| Formula | Space group | System | Functional | Cell parameter a [Å] | c lattice constant [Å] | Mean distance between the dopant and its 4 nearest neighbours [Å] | ΔV_atom/V_atom [%] |
|---|---|---|---|---|---|---|---|
| CuAu-ordered copper indium sulfide | P-4m2 | Au-on-In substitution, on 1 of 8 sublattice sites | r²SCAN | 3.911 | 5.504 | 2.470 | -0.768 |